[DFT (LDA)] Fe(0 0 1) in Fm-3m, 6.8 Å film: density of states within about 0.2 eV of the Fermi energy = 1.080 states/eV per atom, spin polarization ratio near the Fermi energy = -7.52 %
[r²SCAN+rVV10] MnNiSe2 in P-3m1: magnetization M = 1.71 μB per atom